Simulation summary

With DFT (r2SCAN), we obtain for ordered Zr₀.₂₅Ti₀.₇₅N in R3̄m a shear modulus μ of 183 GPa and a modulus of elasticity in tension of 451 GPa. With DFT (r2SCAN), we obtain for ScZrNi₂SnSb in R3m a shear modulus μ of 77 GPa and a modulus of elasticity in tension of 191 GPa. Calculations on CaPrCrO₄ in Cmc2₁ with r2SCAN+U yield a shear modulus μ of 85 GPa and a modulus of elasticity in tension of 215 GPa. With DFT (r2SCAN), we obtain for Fe4GeAs3 in Pm a shear modulus μ of 73 GPa and a modulus of elasticity in tension of 169 GPa. Calculations on Cu2As2O7 in C2/m with r2SCAN+U yield a shear modulus μ of 37 GPa and a modulus of elasticity in tension of 99 GPa. Calculations on Fe₅Pt₄ in I4/mmm with DFT (r2SCAN) yield a shear modulus μ of 64 GPa and a modulus of elasticity in tension of 174 GPa. Calculations on LiYSiO4 in P21/c with DFT (r2SCAN) yield a shear modulus μ of 57 GPa and a modulus of elasticity in tension of 148 GPa. Calculations on Ca₂Al₃Sn in R3̄m with DFT (r2SCAN) yield a shear modulus μ of 38 GPa and a modulus of elasticity in tension of 93 GPa. With DFT-PBEsol, we obtain for Sc5As4Te in P63/mmc a shear modulus μ of 55 GPa and a modulus of elasticity in tension of 136 GPa. With r2SCAN+U, we obtain for Cr₅(PO₄)₄ in P1̄ a shear modulus μ of 48 GPa and a modulus of elasticity in tension of 122 GPa. Calculations on ZnGeTeO₆ in P312 with DFT (r2SCAN) yield a shear modulus μ of 67 GPa and a modulus of elasticity in tension of 175 GPa. Calculations on Cs₄BaV₆O₁₈ in R3c with r2SCAN+U yield a shear modulus μ of 16 GPa and a modulus of elasticity in tension of 42 GPa. With DFT (r2SCAN), we obtain for DyMn₂Si₂ in I4/mmm a shear modulus μ of 90 GPa and a modulus of elasticity in tension of 220 GPa. With DFT (r2SCAN), we obtain for B20 RuSi a shear modulus μ of 114 GPa and a modulus of elasticity in tension of 291 GPa. Calculations on Sc₂Ni₃ in I4/mmm with DFT (r2SCAN) yield a shear modulus μ of 42 GPa and a modulus of elasticity in tension of 112 GPa. With r2SCAN+rVV10, we obtain for K₃In₄Bi₄ in C2/m a shear modulus μ of 9 GPa and a modulus of elasticity in tension of 24 GPa.